## NiTiCl6 (R3)
PBE+D3(BJ) results
enthalpy of formation: -1.29 eV per atom

## GaIn2PAs2 (P3m1)
DFT (LDA) results
remark: doubtful: it includes the strain energy of another functional's geometry
enthalpy of formation: -0.23 eV per atom